Calculated properties

Q: What does HSE06 give for Va_In in zincblende indium monophosphide (charge -1, spin 1, about C2v symmetry, nucleus: P with 4 In at 2.56 to 2.57 Å, 4.08 Å from the atom with the most spin, mean of 2 alike) (remark: a lower, rearranged state exists; the ground state is unsure; the isotropic part lacks core polarization)?
A: The isotropic ³¹P hyperfine coupling constant is 15.0 MHz and the b(³¹P) (A∥ = a + 2b) is 7.52 MHz.

Task: estimate the HSE06 result for Va_P in cubic gallium monophosphide (charge +2, spin 1/2, about C3v symmetry, nucleus: P with 4 Ga at 2.35 to 2.36 Å, 5.77 Å from the atom with the most spin, mean of 3 alike) (remark: this charge is never the stable one; the isotropic part lacks core polarization).
Answer: isotropic ³¹P hyperfine coupling constant 8.21 MHz and b(³¹P) (A∥ = a + 2b) 2.53 MHz

Q: What does PBEsol on HSE06 geometries give for P on Si's site next to a vacancy of Si in 4H-SiC (P63mc) (4H polytype, charge -2, spin 1/2, on the hexagonal site of Si and the quasi-cubic site of Si, about C1 symmetry, nucleus: P with 4 C at 1.70 to 1.85 Å, part of the defect, 3.73 Å from the atom with the most spin) (remark: the isotropic part lacks core polarization; in a test radical the isotropic part was over 25% off the all-electron value)?
A: The isotropic ³¹P hyperfine coupling constant is -3.28 MHz and the b(³¹P) (A∥ = a + 2b) is 0.37 MHz.

Q: What does HSE06 give for the (P_Si + Ga_Si) complex in low quartz (silicon(IV) oxide) (charge -1, spin 1/2, about C1 symmetry, nucleus: P with 4 O at 1.54 to 1.70 Å, part of the defect and with the most spin) (remark: this charge is never the stable one; the isotropic part lacks core polarization)?
A: The isotropic ³¹P hyperfine coupling constant is 3148 MHz and the b(³¹P) (A∥ = a + 2b) is 140 MHz.

Q: What does r2SCAN on HSE06 geometries give for the (P_Si + B_Si) complex in β-trisilicon tetranitride (charge -1, spin 1/2, about C1 symmetry, nucleus: P with 4 N at 1.67 to 1.79 Å, part of the defect and with the most spin) (remark: this charge is never the stable one; the isotropic part lacks core polarization)?
A: The isotropic ³¹P hyperfine coupling constant is 812 MHz and the b(³¹P) (A∥ = a + 2b) is 113 MHz.

Task: estimate the PBEsol on HSE06 geometries result for P_N in wurtzite aluminium nitride (charge +3, spin 1/2, about C1 symmetry, nucleus: P with 1 N at 1.78 Å and 4 Al at 2.22 to 2.51 Å, part of the defect and with the most spin) (remark: a lower, rearranged state exists; the isotropic part lacks core polarization; in a test radical the isotropic part was over 25% off the all-electron value).
Answer: isotropic ³¹P hyperfine coupling constant 80.3 MHz and b(³¹P) (A∥ = a + 2b) 187 MHz

Q: What does DD-PBE0 on HSE06 geometries give for P_Hf in monoclinic hafnium(IV) oxide (charge 0, spin 1/2, about C1 symmetry, nucleus: P with 3 O at 1.57 to 1.59 Å, part of the defect and with the most spin) (remark: this charge is never the stable one; the isotropic part lacks core polarization)?
A: The isotropic ³¹P hyperfine coupling constant is 3370 MHz and the b(³¹P) (A∥ = a + 2b) is 189 MHz.

Task: estimate the PBEsol on HSE06 geometries result for P on O's site in beta-Ga2O3 (C2/m) (charge +2, spin 1/2, on the O site with 3 Ga at a mean 1.91 Å, about C1 symmetry, nucleus: P with 1 O at 1.64 Å and 2 Ga at 2.24 to 2.38 Å, part of the defect and with the most spin) (remark: this charge is never the stable one; the isotropic part lacks core polarization; in a test radical the isotropic part was over 25% off the all-electron value).
Answer: isotropic ³¹P hyperfine coupling constant 158 MHz and b(³¹P) (A∥ = a + 2b) 218 MHz